{"formula": "diffusion of the interstitial N along the (211) twin boundary in C11b WSi2", "xc": "PBEsol", "remark": "not checked against measurements", "migration barrier (along [1-20]) [eV]": 1.11, "migration barrier (along [21-5]) [eV]": 1.11, "migration barrier in the easiest direction minus the bulk's [eV]": 0.25, "migration barrier in the easiest direction minus the bulk's, plus the segregation energy [eV]": -1.53}
{"formula": "hexagonal ZrB2", "sg": "P6/mmm", "case": "vacancy-mediated migration of Zn, substitutional on the Zr site, paired with V_Zr", "xc": "RPBE on r²SCAN geometries", "remark": "not checked against measurements; activation energies built on it missed their lab check", "migration barrier (within the (001) plane) [eV]": 4.34, "upper bound on the migration barrier (in all three dimensions) [eV]": 7.86, "top of the highest hop in which the guest moves (above the lowest guest-vacancy pair) [eV]": 0.09}
{"formula": "trigonal Ni2Al3", "sg": "P-3m1", "case": "vacancy-mediated migration of Mn, substitutional on the Al site, paired with V_Al", "xc": "optB86b-vdW on r²SCAN geometries", "remark": "not checked against measurements; an upper bound; activation energies built on it missed their lab check", "migration barrier (within the (001) plane) [eV]": 0.69, "upper bound on the migration barrier (in all three dimensions) [eV]": 1.02, "top of the highest hop in which the guest moves (above the lowest guest-vacancy pair) [eV]": 0.69}
{"formula": "Ta5N6", "sg": "P63/mcm", "case": "Ni migration by the interstitial mechanism", "xc": "optB86b-vdW on r²SCAN geometries", "remark": "not checked against measurements; may be a little too low, as the path may rely on the cell's periodic images", "migration barrier (within the (001) plane) [eV]": 3.29, "upper bound on the migration barrier (in all three dimensions) [eV]": 7.08, "solution energy at the highest saddle (against bulk Ni) [eV]": 5.57}
{"formula": "hexagonal MoC", "sg": "P-6m2", "case": "Li_i diffusion", "xc": "PBEsol on r²SCAN geometries", "remark": "not checked against measurements", "migration barrier (within the (001) plane) [eV]": 3.56, "upper bound on the migration barrier (in all three dimensions) [eV]": 4.64, "solution energy at the highest saddle (against bulk Li) [eV]": 5.95}
{"formula": "hexagonal WC", "sg": "P-6m2", "case": "vacancy-mediated migration of Sn, substitutional on the W site, paired with V_W", "xc": "r²SCAN", "remark": "not checked against measurements; activation energies built on it missed their lab check", "migration barrier (within the (001) plane) [eV]": 4.03, "upper bound on the migration barrier (in all three dimensions) [eV]": 4.17, "top of the highest hop in which the guest moves (above the lowest guest-vacancy pair) [eV]": 1.31}
{"formula": "orthorhombic MoN", "sg": "Pnma", "case": "Ge_i diffusion, b < c < a", "xc": "optB86b-vdW on r²SCAN geometries", "remark": "not checked against measurements; the perfect host can distort, which makes this less sure", "migration barrier (along [010]) [eV]": 3.06, "migration barrier (within the (100) plane) [eV]": 3.11, "upper bound on the migration barrier (in all three dimensions) [eV]": 3.66, "solution energy at the highest saddle (against bulk Ge) [eV]": 9.98, "energy of the true interstitial above the lowest form, where it takes a host atom's site [eV]": 2.15, "migration barrier as a true interstitial, never resting on a host atom's site [eV]": 3.03}
{"formula": "theta-Al2O3", "case": "Au_i diffusion, path: the lowest for long-range travel along one line, charge +1", "xc": "PBEsol", "remark": "not checked against measurements", "migration barrier [eV]": 0.38}
{"formula": "NbAl3", "sg": "I4/mmm", "case": "Ta migration by the vacancy mechanism, on Al's site, paired with a vacancy of Al", "xc": "PBEsol on r²SCAN geometries", "remark": "not checked against measurements; an upper bound; activation energies built on it missed their lab check", "migration barrier (within the (001) plane) [eV]": 1.24, "upper bound on the migration barrier (in all three dimensions) [eV]": 1.74, "top of the highest hop in which the guest moves (above the lowest guest-vacancy pair) [eV]": 1.04}
{"formula": "HfB2", "sg": "P6/mmm", "case": "Be migration by the interstitial mechanism", "xc": "r²SCAN", "remark": "not checked against measurements", "migration barrier (within the (001) plane) [eV]": 1.54, "upper bound on the migration barrier (in all three dimensions) [eV]": 1.76, "energy of the true interstitial above the lowest form, where it takes a host atom's site [eV]": 0.37, "migration barrier as a true interstitial, never resting on a host atom's site [eV]": 1.17}
{"formula": "hexagonal NbB2", "sg": "P6/mmm", "case": "Ga_i diffusion", "xc": "PBEsol on r²SCAN geometries", "remark": "not checked against measurements", "migration barrier (in all three dimensions) [eV]": 3.73, "solution energy at the highest saddle (against bulk Ga) [eV]": 12.08, "energy of the true interstitial above the lowest form, where it takes a host atom's site [eV]": 3.45, "migration barrier as a true interstitial, never resting on a host atom's site [eV]": 0.27}
{"formula": "diffusion of the interstitial F along the coincidence interface of Al3Sc(111) with O-terminated α-quartz SiO2(0001)", "case": "3:4 lattice match, 30° rotation, strains of 1.7% and 1.7% in SiO2", "xc": "PBEsol", "remark": "the same calculation in r2SCAN missed its lab check; an idealized interface; a lower structure may exist", "migration barrier (along [10-1]) [eV]": 1.83, "migration barrier (along [-12-1]) [eV]": 1.83, "migration barrier in the easiest direction minus the bulk's [eV]": 1.32, "migration barrier in the easiest direction minus the bulk's, plus the segregation energy [eV]": -1.95}